With r2SCAN+rVV10, we obtain for SiBr₄ adsorbate on a clean TiN(100) substrate (molecularly adsorbed at 0.86 per nm²) (remark: partly dissociated, with a bond stretched by over 18%; at best metastable, as a reacted form is lower in r2SCAN+rVV10) a shortest Br-Ti bond length between adsorbate and surface of 2.60 angstrom, a shortest Si-N bond length between adsorbate and surface of 1.88 angstrom and a largest change in bromine-silicon bond length on adsorption of 0.476 angstrom.